First-principles data

CF$_{4}$ on a-Al$_{2}$O$_{3}$ with 7.2 F per nm², undissociated, 0.90 molecules/nm²; rev-vdW-DF2//r2SCAN+rVV10 (remark: not checked against measurements; one small patch, and a learned potential made the glass; the surface is metastable, as it has a lower form); E$_{ads}$ (negative for stable adsorption) -0.27 eV
gas-phase reaction NiCp2 + HF → NiCpF + CpH; PBE0-D3(BJ) (remark: not checked against measurements; the saddle lies below the separated products; the barrier from the reactants' complex may be much higher); enthalpy of activation at 298 K (one step, relative to separated reactants) 59.7 kJ/mol; entropic term ΔS‡ of the one-step barrier at 298 K and 1 bar, measured from separated reactants -115 J/(mol K)
the gas-phase ion-pair formation e⁻ + SiMe2(OSiMe3)2 → CH3Si(O)(CH3)OSi(CH3)3⁻ + SiMe3⁺ + e⁻, parent molecule: octamethyltrisiloxane; PBE0-D3(BJ)//ωB97X-D3(BJ) (remark: not checked against measurements); thermochemical threshold E$_{th}$(0 K) 8.79 eV
bare anatase TiO$_{2}$ (001) slab, etch step CHF3(g) → CF2 (near the surface, with no covalent bond to it) + F (on 1 Ti) + H (on 1 O) (CHF3 breaking its C-F bond), 1.28 nm² surface cell; r2SCAN+rVV10 (remark: not checked against measurements; a higher saddle may lie on the way; the saddle covers only a later part of the step; the saddle covers only part of the step); reverse barrier 0.17 eV